Task: estimate the rVV10 result for C<sub>22</sub>H<sub>14</sub>N<sub>2</sub>O<sub>2</sub>S in C2/c, #15 (-0.8% isotropic strain within the (100) plane) (remark: doubtful).
Answer: hole eff. mass (directional harmonic avg.) 6.720 m0

Task: estimate the PBEsol result for Br<sub>4</sub>Cs<sub>2</sub>F<sub>2</sub>S in I4/mmm, #139.
Answer: hole eff. mass (directional harmonic avg.) 1.291 m0

Q: What does mTASK give for LaAlCl6 in C2 (remark: doubtful)?
A: The hole eff. mass (directional harmonic avg.) is 5.649 m0.

Task: estimate the rSCAN result for BiNbO<sub>4</sub> in Cmc2<sub>1</sub>, #36.
Answer: hole eff. mass (directional harmonic avg.) 1.482 m0

Q: What does optB88-vdW give for γ-TeO2 in P212121 (+6.75% shear strain between [010] and [100])?
A: The hole eff. mass (directional harmonic avg.) is 3.776 m0.

Task: estimate the LDA result for Li<sub>3</sub>S<sub>3</sub>Sb in R-3, #148.
Answer: hole eff. mass (directional harmonic avg.) 0.882 m0

Q: What does PBEsol give for AlInMgO<sub>6</sub>Pb in R3, #146 (remark: doubtful)?
A: The hole eff. mass (directional harmonic avg.) is 1.913 m0.

Task: estimate the GAM result for Ga<sub>3</sub>In<sub>2</sub>P<sub>4</sub>Sb in Cm, #8 (-1.2% strain applied along the [010] axis).
Answer: hole eff. mass (directional harmonic avg.) 0.186 m0

Task: estimate the r²SCAN+D4 result for C<sub>4</sub>H<sub>4</sub>N<sub>2</sub>O<sub>3</sub> in P-1, #2 (pressure: 6 GPa).
Answer: hole eff. mass (directional harmonic avg.) 2.440 m0

Task: estimate the r²SCAN result for Rb2KAu3Bi2 in R-3m (shear strain of +1.5% between the [0001] and [11-20] directions) (remark: doubtful).
Answer: hole eff. mass (directional harmonic avg.) 0.404 m0

Task: estimate the GLLB-SC result for Br<sub>4</sub>Na<sub>2</sub>Zn in Cmmm, #65 (remark: doubtful).
Answer: hole eff. mass (directional harmonic avg.) 1.398 m0

Q: What does rev-vdW-DF2 give for Ge<sub>2</sub>I<sub>6</sub>Sr in C2/m, #12 (+2% biaxial (001) strain at constant perpendicular cell length) (remark: doubtful)?
A: The hole eff. mass (directional harmonic avg.) is 0.918 m0.